Relaxed structures from a DFT study of Au on Ga's site at the Ga core of the Lomer edge dislocation in GaAs (F-43m)

They can include metastable forms and reference structures, such as a clean host or a free molecule. Learned potentials proposed many of the starting structures, and made any amorphous part.

The defect in the dipole's cell (As280AuGa279, charge -1, net moment 1 μB), relaxed in r2SCAN:
560
Lattice="19.9079 -20.1493 -2.0116 19.9108 20.1493 1.9971 0 0 16.0337" pbc="T T T"
Ga 19.948 -18.004 -0.007
As 22.039 -16.566 -0.008
As 18.071 -16.513 -0.008
Ga 24.427 -12.283 -0.009
Ga 20.436 -12.248 -0.008
Ga 16.544 -12.139 -0.006
Ga 12.632 -11.976 -0.005
As 26.503 -10.877 -0.009
As 18.53 -10.752 -0.007
As 22.451 -10.813 -0.009
As 10.617 -10.671 -0.004
As 14.638 -10.676 -0.006
Ga 8.643 -6.667 -0.003
Ga 12.617 -6.654 -0.005
Ga 16.506 -6.545 -0.006
Ga 20.356 -6.468 -0.009
Ga 24.371 -6.465 -0.01
Ga 28.465 -6.377 -0.011
Ga 32.582 -6.38 -0.012
As 10.625 -5.354 -0.004
As 6.732 -5.221 -0.003
As 14.517 -5.199 -0.006
As 18.362 -5.021 -0.009
As 22.317 -5.028 -0.009
As 26.355 -4.975 -0.01
As 34.696 -4.977 -0.012
As 30.525 -4.854 -0.011
Ga 9.389 -1.253 -0.003
Ga 11.835 -1.22 -0.004
Ga 5.564 -0.816 -0.001
Ga 19.665 -0.762 -0.008
Ga 1.545 -0.742 0
Au 15.408 -0.701 -0.008
Ga 23.719 -0.701 -0.009
Ga 37.326 -0.699 -0.013
Ga 27.815 -0.621 -0.01
Ga 33.235 -0.62 -0.012
As 19.556 -19.406 1.997
Ga 18.289 -15.096 1.997
Ga 22.254 -15.141 1.996
As 20.325 -13.673 1.996
As 24.341 -13.736 1.996
As 16.474 -13.519 1.998
Ga 18.529 -9.355 1.997
Ga 22.451 -9.366 1.994
Ga 26.494 -9.389 1.995
Ga 30.522 -9.402 1.994
Ga 10.623 -9.324 1.998
Ga 14.631 -9.326 1.997
As 8.611 -8.013 2
As 12.63 -8.007 1.996
As 16.58 -7.926 1.995
As 20.473 -7.9 1.994
As 24.461 -7.926 1.995
As 28.51 -7.874 1.994
Ga 10.642 -4.018 1.999
Ga 6.852 -3.863 2.004
Ga 14.441 -3.815 1.992
Ga 18.139 -3.632 2.027
Ga 22.125 -3.595 1.996
Ga 26.218 -3.519 1.994
Ga 34.833 -3.521 1.992
Ga 30.524 -3.36 1.993
As 8.8 -2.517 2.009
As 12.461 -2.497 1.994
As 5.128 -2.211 2.002
As 16.169 -2.179 1.968
As 20.046 -2.165 1.998
As 24.059 -2.121 1.995
As 36.995 -2.119 1.991
As 28.223 -2.024 1.994
As 32.83 -2.024 1.992
Ga 8.176 1.922 2.007
Ga 12.962 1.952 2.014
Ga 4.05 2.099 2.004
Ga 17.154 2.062 1.989
Ga 21.182 2.136 1.992
Ga 25.125 2.203 1.995
Ga 35.922 2.206 1.99
Ga 28.79 2.68 1.993
Ga 32.258 2.68 1.992
As 10.564 3.151 2.022
As 6.229 3.47 2.003
As 14.971 3.453 2.001
As 19.081 3.562 1.994
As 23.061 3.63 1.995
As 26.767 3.931 1.994
As 34.28 3.931 1.992
As 30.524 4.276 1.993
Ga 8.59 7.728 2.003
Ga 12.628 7.712 2
Ga 16.709 7.856 1.996
Ga 20.701 7.893 1.995
Ga 24.597 8.007 1.995
Ga 28.513 8.173 1.994
As 10.614 9.244 2.001
As 14.628 9.26 1.999
As 18.687 9.332 1.998
As 22.609 9.392 1.995
As 26.504 9.471 1.995
Ga 24.651 13.587 1.995
Ga 16.767 13.678 1.999
Ga 20.779 13.673 1.997
As 18.827 15.121 1.998
As 22.791 15.112 1.997
Ga 19.95 -18.004 4.001
As 22.043 -16.567 4
As 18.073 -16.514 4.001
Ga 24.428 -12.283 4
Ga 20.437 -12.249 4
Ga 16.543 -12.14 4.002
Ga 12.631 -11.976 4.002
As 26.503 -10.876 4.001
As 18.53 -10.754 4
As 22.452 -10.814 3.998
As 10.617 -10.67 4.002
As 14.638 -10.676 4
Ga 8.642 -6.669 4.004
Ga 12.611 -6.666 4.001
Ga 16.499 -6.56 4.004
Ga 20.374 -6.489 4.007
Ga 24.374 -6.466 3.999
Ga 28.466 -6.377 3.998
Ga 32.583 -6.379 3.997
As 10.624 -5.357 4.002
As 6.731 -5.225 4.007
As 14.511 -5.212 3.992
As 18.373 -5.058 4.013
As 22.319 -5.03 4
As 26.356 -4.975 3.998
As 34.696 -4.977 3.996
As 30.526 -4.854 3.997
Ga 9.412 -1.23 4.005
Ga 11.847 -1.228 3.999
Ga 15.701 -0.88 3.983
Ga 5.561 -0.819 4.008
Ga 1.544 -0.742 4.008
Ga 19.686 -0.749 3.993
Ga 23.724 -0.701 3.998
Ga 37.326 -0.699 3.995
Ga 27.816 -0.622 3.998
Ga 33.234 -0.621 3.996
As 7.752 0.531 4.007
As 13.497 0.533 3.983
As 3.679 0.693 4.008
As 17.547 0.683 4.006
As 21.583 0.739 3.999
As 25.621 0.815 4
As 35.431 0.816 3.994
As 29.28 1.343 3.998
As 31.769 1.342 3.996
Ga 10.586 4.657 4.019
Ga 6.396 4.912 4.009
Ga 14.829 4.899 3.997
Ga 18.879 4.995 3.996
Ga 22.848 5.048 3.998
Ga 26.679 5.305 3.998
Ga 34.371 5.306 3.996
Ga 30.525 5.578 3.997
As 8.563 6.234 4.014
As 12.645 6.211 4.006
As 16.792 6.407 4.003
As 20.809 6.469 3.999
As 24.663 6.628 3.998
As 28.516 6.837 3.998
As 32.535 6.837 3.996
Ga 14.642 10.751 4.003
Ga 18.69 10.778 4.002
Ga 22.614 10.788 3.999
Ga 26.52 10.819 3.999
As 16.679 12.217 4.003
As 20.673 12.248 4.001
As 24.566 12.216 3.999
As 12.631 12.273 4.004
Ga 22.99 16.526 4.001
Ga 19.017 16.553 4.002
As 21.098 18 4.001
As 19.556 -19.406 6.006
Ga 18.29 -15.096 6.005
Ga 22.256 -15.142 6.004
As 20.327 -13.675 6.004
As 24.345 -13.739 6.002
As 16.475 -13.52 6.006
Ga 18.529 -9.362 6.006
Ga 22.456 -9.374 6.006
Ga 26.493 -9.386 6.003
Ga 30.524 -9.401 6.002
Ga 10.619 -9.328 6.007
Ga 14.627 -9.333 6.007
As 8.61 -8.013 6.009
As 12.626 -8.014 6.005
As 16.577 -7.936 6.006
As 20.477 -7.912 6.008
As 24.46 -7.926 6.003
As 28.511 -7.874 6.002
Ga 10.626 -4.025 6.006
Ga 6.854 -3.86 6.01
Ga 14.398 -3.866 6.005
Ga 18.164 -3.637 6.008
Ga 22.126 -3.597 6.003
Ga 26.217 -3.519 6.002
Ga 34.832 -3.521 6.001
Ga 30.524 -3.361 6.001
As 8.799 -2.508 6.007
As 12.45 -2.511 6.004
As 5.127 -2.213 6.012
As 16.124 -2.222 6.019
As 20.048 -2.151 6.003
As 24.057 -2.119 6.003
As 36.995 -2.119 5.999
As 28.222 -2.024 6.002
As 32.829 -2.024 6.001
Ga 8.19 1.915 6.011
Ga 13.064 1.89 5.994
Ga 4.056 2.098 6.012
Ga 17.181 2.089 6.002
Ga 21.19 2.14 6.003
Ga 25.128 2.204 6.004
Ga 35.923 2.205 5.999
Ga 28.791 2.681 6.002
Ga 32.258 2.68 6
As 10.611 3.11 6.007
As 6.24 3.466 6.011
As 14.994 3.464 6.007
As 19.097 3.58 6.006
As 23.066 3.634 6.005
As 26.769 3.932 6.003
As 34.281 3.931 6
As 30.525 4.277 6.001
Ga 8.589 7.729 6.016
Ga 12.631 7.714 6.009
Ga 16.71 7.86 6.006
Ga 20.702 7.894 6.004
Ga 24.598 8.007 6.003
Ga 28.513 8.173 6.001
As 10.615 9.244 6.01
As 14.63 9.263 6.008
As 18.689 9.333 6.007
As 22.61 9.393 6.003
As 26.505 9.471 6.003
Ga 24.649 13.584 6.005
Ga 16.767 13.678 6.007
Ga 20.779 13.673 6.006
As 18.827 15.121 6.006
As 22.791 15.112 6.005
Ga 19.95 -18.004 8.01
As 22.043 -16.567 8.008
As 18.073 -16.513 8.009
Ga 20.438 -12.252 8.009
Ga 24.431 -12.287 8.006
Ga 16.543 -12.143 8.01
Ga 12.629 -11.979 8.012
As 26.505 -10.878 8.004
As 18.53 -10.758 8.01
As 22.455 -10.821 8.007
As 10.616 -10.671 8.013
As 14.636 -10.681 8.011
Ga 8.64 -6.671 8.014
Ga 12.601 -6.674 8.011
Ga 16.498 -6.566 8.01
Ga 20.372 -6.485 8.008
Ga 24.373 -6.467 8.007
Ga 28.466 -6.377 8.006
Ga 32.582 -6.379 8.006
As 10.62 -5.357 8.013
As 6.732 -5.222 8.014
As 14.505 -5.227 8.011
As 18.364 -5.05 8.008
As 22.317 -5.028 8.008
As 26.355 -4.975 8.007
As 34.696 -4.977 8.005
As 30.525 -4.854 8.006
Ga 9.41 -1.236 8.013
Ga 11.846 -1.243 8.013
Ga 5.563 -0.819 8.016
Ga 15.685 -0.836 8.009
Ga 1.545 -0.742 8.017
Ga 19.689 -0.749 8.01
Ga 23.724 -0.7 8.008
Ga 37.326 -0.699 8.003
Ga 27.816 -0.621 8.007
Ga 33.234 -0.621 8.005
As 7.757 0.531 8.015
As 13.491 0.527 8.012
As 3.681 0.693 8.017
As 17.555 0.691 8.009
As 21.584 0.741 8.009
As 25.621 0.816 8.008
As 35.431 0.817 8.003
As 29.281 1.343 8.006
As 31.769 1.343 8.005
Ga 10.611 4.628 8.014
Ga 6.402 4.91 8.014
Ga 14.83 4.902 8.012
Ga 18.884 5.002 8.01
Ga 22.851 5.051 8.009
Ga 26.68 5.306 8.007
Ga 34.371 5.305 8.004
Ga 30.526 5.578 8.005
As 8.578 6.218 8.014
As 12.649 6.21 8.013
As 16.794 6.408 8.011
As 20.813 6.474 8.01
As 24.665 6.63 8.008
As 28.517 6.838 8.006
As 32.535 6.837 8.004
Ga 14.643 10.752 8.012
Ga 18.69 10.779 8.011
Ga 22.613 10.786 8.009
Ga 26.52 10.818 8.007
As 16.68 12.218 8.012
As 20.673 12.248 8.01
As 24.565 12.215 8.009
As 12.631 12.274 8.013
Ga 22.989 16.525 8.009
Ga 19.016 16.553 8.011
As 21.097 18 8.01
As 19.555 -19.406 10.014
Ga 18.289 -15.096 10.014
Ga 22.254 -15.142 10.013
As 20.325 -13.674 10.014
As 24.341 -13.738 10.012
As 16.474 -13.52 10.016
Ga 18.529 -9.362 10.013
Ga 22.457 -9.375 10.009
Ga 26.495 -9.39 10.009
Ga 30.523 -9.403 10.009
Ga 10.619 -9.328 10.018
Ga 14.627 -9.333 10.014
As 8.61 -8.013 10.019
As 12.627 -8.014 10.018
As 16.578 -7.936 10.014
As 20.478 -7.913 10.007
As 24.462 -7.929 10.01
As 28.511 -7.875 10.01
Ga 10.626 -4.025 10.02
Ga 6.854 -3.86 10.018
Ga 14.398 -3.866 10.017
Ga 18.165 -3.638 10.008
Ga 22.126 -3.597 10.014
Ga 26.217 -3.519 10.011
Ga 34.832 -3.521 10.009
Ga 30.524 -3.361 10.01
As 8.799 -2.508 10.018
As 12.451 -2.511 10.022
As 5.127 -2.212 10.02
As 16.124 -2.223 9.999
As 20.048 -2.151 10.016
As 24.057 -2.119 10.013
As 36.994 -2.119 10.008
As 28.222 -2.024 10.011
As 32.829 -2.024 10.009
Ga 8.19 1.915 10.019
Ga 13.064 1.889 10.031
Ga 4.056 2.098 10.021
Ga 17.181 2.089 10.017
Ga 21.19 2.14 10.015
Ga 25.128 2.205 10.013
Ga 35.923 2.206 10.007
Ga 28.791 2.681 10.011
Ga 32.258 2.68 10.01
As 10.611 3.11 10.02
As 6.24 3.467 10.018
As 14.994 3.464 10.017
As 19.097 3.58 10.015
As 23.066 3.634 10.014
As 26.769 3.933 10.011
As 34.281 3.932 10.009
As 30.525 4.278 10.01
Ga 8.59 7.729 10.012
Ga 12.631 7.714 10.017
Ga 16.71 7.859 10.017
Ga 20.702 7.894 10.016
Ga 24.598 8.007 10.013
Ga 28.513 8.172 10.011
As 10.615 9.244 10.016
As 14.63 9.262 10.016
As 18.689 9.333 10.016
As 22.609 9.392 10.014
As 26.505 9.472 10.012
Ga 24.65 13.586 10.012
Ga 16.767 13.678 10.016
Ga 20.778 13.672 10.015
As 18.827 15.121 10.015
As 22.79 15.112 10.014
Ga 19.948 -18.004 12.018
As 22.039 -16.566 12.017
As 18.071 -16.513 12.018
Ga 24.427 -12.283 12.016
Ga 20.437 -12.249 12.017
Ga 16.543 -12.14 12.019
Ga 12.631 -11.976 12.021
As 26.503 -10.877 12.014
As 18.53 -10.754 12.02
As 22.451 -10.814 12.017
As 10.617 -10.67 12.023
As 14.637 -10.676 12.021
Ga 8.643 -6.669 12.024
Ga 12.611 -6.666 12.022
Ga 16.5 -6.561 12.016
Ga 20.376 -6.491 12.008
Ga 24.375 -6.467 12.014
Ga 28.467 -6.378 12.014
Ga 32.582 -6.38 12.014
As 10.625 -5.357 12.024
As 6.732 -5.224 12.021
As 14.512 -5.213 12.03
As 18.376 -5.06 12.002
As 22.32 -5.031 12.016
As 26.357 -4.976 12.015
As 34.696 -4.977 12.013
As 30.526 -4.855 12.014
Ga 9.412 -1.23 12.021
Ga 11.848 -1.228 12.028
Ga 15.702 -0.883 12.036
Ga 5.561 -0.819 12.023
Ga 1.544 -0.742 12.025
Ga 19.686 -0.749 12.026
Ga 23.724 -0.7 12.018
Ga 37.326 -0.699 12.012
Ga 27.816 -0.621 12.016
Ga 33.234 -0.621 12.013
As 7.752 0.532 12.023
As 13.499 0.531 12.041
As 3.679 0.694 12.025
As 17.547 0.682 12.013
As 21.583 0.739 12.018
As 25.621 0.815 12.017
As 35.43 0.817 12.011
As 29.28 1.343 12.015
As 31.769 1.343 12.014
Ga 10.587 4.656 12.009
Ga 6.396 4.911 12.022
Ga 14.829 4.898 12.027
Ga 18.879 4.994 12.025
Ga 22.848 5.048 12.02
Ga 26.679 5.306 12.016
Ga 34.371 5.306 12.013
Ga 30.525 5.577 12.015
As 8.564 6.233 12.014
As 12.645 6.211 12.02
As 16.792 6.406 12.02
As 20.809 6.468 12.021
As 24.663 6.628 12.017
As 28.516 6.838 12.016
As 32.534 6.837 12.014
Ga 14.642 10.75 12.022
Ga 18.69 10.778 12.021
Ga 22.614 10.787 12.018
Ga 26.52 10.819 12.017
As 16.679 12.217 12.021
As 20.673 12.248 12.019
As 24.566 12.215 12.016
As 12.631 12.272 12.021
Ga 22.989 16.526 12.018
Ga 19.016 16.553 12.019
As 21.097 18.001 12.018
As 19.556 -19.406 14.023
Ga 18.288 -15.095 14.022
Ga 22.253 -15.141 14.021
As 20.324 -13.673 14.022
As 24.339 -13.736 14.021
As 16.474 -13.519 14.024
Ga 18.528 -9.355 14.022
Ga 22.451 -9.366 14.021
Ga 26.494 -9.389 14.019
Ga 30.522 -9.402 14.018
Ga 10.623 -9.324 14.027
Ga 14.631 -9.326 14.024
As 8.611 -8.013 14.028
As 12.63 -8.008 14.028
As 16.58 -7.926 14.025
As 20.473 -7.901 14.023
As 24.461 -7.927 14.02
As 28.51 -7.874 14.019
Ga 10.643 -4.017 14.027
Ga 6.852 -3.862 14.024
Ga 14.443 -3.816 14.029
Ga 18.14 -3.634 13.986
Ga 22.126 -3.595 14.02
Ga 26.218 -3.519 14.019
Ga 34.833 -3.521 14.018
Ga 30.524 -3.36 14.018
As 8.801 -2.517 14.017
As 12.463 -2.497 14.032
As 5.128 -2.211 14.029
As 20.047 -2.166 14.021
As 24.06 -2.121 14.021
As 36.995 -2.119 14.016
As 28.223 -2.024 14.019
As 32.83 -2.024 14.018
Ga 8.177 1.922 14.024
Ga 12.964 1.949 14.011
Ga 4.051 2.099 14.029
Ga 17.152 2.06 14.03
Ga 21.182 2.136 14.026
Ga 25.125 2.204 14.022
Ga 35.922 2.206 14.016
Ga 28.79 2.68 14.02
Ga 32.258 2.68 14.018
As 10.564 3.149 14.006
As 6.23 3.47 14.027
As 14.971 3.452 14.024
As 19.08 3.56 14.027
As 23.061 3.63 14.023
As 26.767 3.931 14.02
As 34.28 3.931 14.017
As 30.524 4.276 14.019
Ga 8.59 7.728 14.024
Ga 12.628 7.712 14.025
Ga 16.709 7.856 14.026
Ga 20.701 7.893 14.024
Ga 24.598 8.007 14.021
Ga 28.513 8.173 14.02
As 10.614 9.244 14.025
As 14.628 9.26 14.025
As 18.687 9.332 14.024
As 22.609 9.392 14.022
As 26.504 9.472 14.021
Ga 24.649 13.585 14.02
Ga 16.767 13.678 14.025
Ga 20.779 13.673 14.023
As 18.827 15.121 14.023
As 22.791 15.112 14.022
As 16.171 -2.181 14.051
As 7.756 0.536 16.032
As 3.679 0.694 16.034
As 13.331 0.666 16.03
As 17.536 0.66 16.028
As 21.57 0.729 16.025
As 25.618 0.814 16.025
As 35.431 0.816 16.02
As 29.28 1.342 16.023
As 31.769 1.342 16.022
Ga 10.588 4.648 16.03
Ga 6.394 4.913 16.032
Ga 14.824 4.891 16.029
Ga 18.878 4.99 16.027
Ga 22.848 5.049 16.026
Ga 26.678 5.305 16.024
Ga 34.371 5.306 16.021
Ga 30.525 5.578 16.023
As 8.564 6.23 16.031
As 12.643 6.209 16.03
As 16.789 6.401 16.028
As 20.806 6.467 16.027
As 24.662 6.628 16.025
As 28.515 6.837 16.024
As 32.534 6.837 16.022
Ga 14.641 10.75 16.029
Ga 18.69 10.778 16.028
Ga 22.614 10.788 16.026
Ga 26.52 10.819 16.025
As 16.679 12.217 16.029
As 20.673 12.248 16.027
As 24.566 12.216 16.025
As 12.63 12.272 16.03
Ga 22.99 16.527 16.027
Ga 19.017 16.553 16.027
As 21.098 18.001 16.026
